According to r2SCAN+rVV10, BaCoP (space group P4/nmm, #129) has a quadrupole coupling size (Co) of 28.4 MHz, a highest NQR line (Co) of 6.08 MHz, a field gradient Vzz (P) of 0.39 ×10²¹ V/m² and a field gradient's asymmetry (P) of 0.00. According to r²SCAN, Pt5AlGe (space group P4/mmm) has an electrons per atom (filled shells, Pt 5d) of 9.0, a band centre from the Fermi level (filled shells, Pt 5d) of -3.33 eV, an electrons per atom (filled shells, Al 3p) of 2.1, a band centre from the Fermi level (filled shells, Al 3p) of -4.82 eV, an electrons per atom (filled shells, Ge 4s) of 1.4 and a band centre from the Fermi level (filled shells, Ge 4s) of -9.79 eV. At the r2SCAN+rVV10 level, CaAgScCl6 (space group P-31c) shows an electrons per atom (filled shells, Ag 4d) of 9.9, a band centre from the valence band top (filled shells, Ag 4d) of -1.35 eV, an electrons per atom (filled shells, Sc 3d) of 1.5, an electrons per atom (filled shells, Cl 3p) of 5.6 and a band centre from the valence band top (filled shells, Cl 3p) of -2.41 eV. According to r²SCAN, YNi<sub>12</sub>B<sub>6</sub> (space group R-3m, #166) has an interband ε2 (0.5 eV) of 88, an interband ε2 (0.75 eV) of 60, an interband ε2 (1 eV) of 38, an interband ε2 (1.25 eV) of 29, an interband ε2 (1.5 eV) of 24 and an interband ε2 (2 eV) of 16. According to r²SCAN, Y2CuSb (space group Amm2) has a largest spin moment within a sphere of 0.17 μB. At the r²SCAN level, Sc<sub>4</sub>InSnN (space group Cmcm, #63) shows a colour CIELAB (L*) of 73, a colour CIELAB (a*) of 1, a colour CIELAB (b*) of 3 and a colour CIELAB (C*) of 3. At the r2SCAN with spin–orbit coupling level, Na<sub>10</sub>YbSn<sub>12</sub> (space group I-43m, #217) shows a r2SCAN gap with the coupling of 0.28 eV. According to HSE, Al3AsTe3 (space group Cm) has a theoretical band gap of 1.20 eV. At the r2SCAN with spin–orbit coupling level, RbNa<sub>2</sub>Au<sub>3</sub>As<sub>2</sub> (space group R-3m, #166) shows a valence spin splitting of 0.00 meV, a valence spin splitting coefficient α of 0.00 eV Å, a conduction spin splitting of 0.00 meV and a conduction spin splitting coefficient α of 0.00 eV Å. At the r2SCAN+rVV10 level, NdNpO<sub>2</sub>I<sub>2</sub> (space group P4mm, #99) shows a nearest neighbours (Nd–O) of 2.34 Å, a nearest neighbours (Np–O) of 2.36 Å, a nearest neighbours (Np–I) of 3.38 Å and a nearest neighbours (Nd–I) of 3.42 Å. According to r²SCAN, Sc6MgHf (space group P4/mmm) has a net spin moment (with spin-orbit coupling) of 1.38 μB per formula unit. At the r²SCAN level, Ba<sub>2</sub>Ga<sub>2</sub>Al<sub>3</sub> (space group C2/m, #12) shows an energy of formation of -0.35 eV per atom. At the r²SCAN level, Ba<sub>2</sub>Fe<sub>2</sub>Ge<sub>2</sub>N (space group C2/m, #12) shows an elastic constant (C11) of 129 GPa, an elastic constant (C12) of 15.5 GPa, an elastic constant (C13) of 22.8 GPa, an elastic constant (C22) of 112 GPa, an elastic constant (C23) of 31.0 GPa and an elastic constant (C33) of 69.2 GPa. According to r²SCAN, YPt<sub>2</sub>Al<sub>9</sub> (space group I4<sub>1</sub>/amd, #141) has an electrons per atom (filled shells, Y 4d) of 2.1, a band centre from the Fermi level (filled shells, Y 4d) of -2.58 eV, an electrons per atom (filled shells, Pt 5d) of 9.0, a band centre from the Fermi level (filled shells, Pt 5d) of -5.08 eV, an electrons per atom (filled shells, Al 3p) of 2.2 and a band centre from the Fermi level (filled shells, Al 3p) of -4.61 eV. According to r²SCAN, Zr3TiIn2 (space group Cmmm) has a mean Bader basin volume (Zr) of 19.9 Å³, a mean Bader basin volume (Ti) of 16.6 Å³ and a mean Bader basin volume (In) of 26.5 Å³. According to r2SCAN+U, Ca<sub>3</sub>Co<sub>2</sub>Si<sub>4</sub>O<sub>14</sub> (space group Cm, #8) has an electron mass (along a) of 21 m_e and an electron mass (along b) of 22 m_e. According to r2SCAN+rVV10, KGaZrCl6 (space group P42nm) has a quadrupole coupling size (Ga) of 5.79 MHz, a highest NQR line (Ga) of 3.24 MHz, a field gradient Vzz (Zr) of -1.88 ×10²¹ V/m², a field gradient's asymmetry (Zr) of 0.75, a quadrupole coupling size (Zr) of 8.00 MHz and a highest NQR line (Zr) of 2.20 MHz. According to r2SCAN+rVV10, Sc<sub>3</sub>Te<sub>2</sub>Se<sub>2</sub> (space group C2/m, #12) has a nearest neighbours (Sc–Se) of 2.74 Å and a nearest neighbours (Sc–Te) of 2.86 Å. According to r²SCAN, LGS (space group P3, #143) has a mean Bader charge (La) of 2.23 e, a mean Bader charge (Ga) of 1.96 e, a mean Bader charge (Si) of 3.30 e and a mean Bader charge (O) of -1.41 e. According to r²SCAN, Pt<sub>2</sub>MnGa (space group P4/mmm, #123) has an interband ε2 (0.5 eV) of 40, an interband ε2 (0.75 eV) of 46, an interband ε2 (1 eV) of 37, an interband ε2 (1.25 eV) of 28, an interband ε2 (1.5 eV) of 18 and an interband ε2 (2 eV) of 16. According to r²SCAN, Sc<sub>6</sub>Ge<sub>2</sub>BiTe<sub>3</sub> (space group C2/m, #12) has an interband ε2 (3 eV) of 12 and an interband ε2 (5 eV) of 8.1. According to r²SCAN, V2CrSi (space group Ama2) has a bulk modulus of 228 GPa. At the HSE level, Ba<sub>2</sub>SrB<sub>18</sub> (space group P4/mmm, #123) shows a theoretical band gap with spin-orbit coupling of 0.38 eV. At the r²SCAN level, NaPb<sub>2</sub>YBr<sub>8</sub> (space group P2/m, #10) shows a r2SCAN gap without the coupling of 3.54 eV.